Simulation summary

With r2SCAN+rVV10, we obtain for NH4ScF4 in Pnma, orthorhombic a computed band-gap energy of 6.99 eV.
Calculations on LaRh3P in I4mm, tetragonal with r²SCAN yield a modulus of elasticity in shear of 48.4 GPa, a Young's modulus of 132 GPa, a Poisson's coefficient ν of 0.37, a calculated density of 9.18 g/cm³, an incompressibility K of 164 GPa and a universal anisotropy index A^U of 0.46.
With r²SCAN, we obtain for Sr3Ag4In2 in C2/m (remark: metallic, and in good metals electrons carry most of the heat) a K/μ of 2.98, a longitudinal sound velocity vL of 3.12 km s⁻¹, a speed of sound (transverse waves) of 1.50 km s⁻¹, a vm of 1.69 km s⁻¹, a Debye temperature of 167 K and a minimum lattice thermal conductivity κ_min of 0.37 W/m-K.
Calculations on Ba2Cr4GeSe10 in P-1, triclinic with r2SCAN+rVV10 yield an E_f of -1.17 eV atom⁻¹.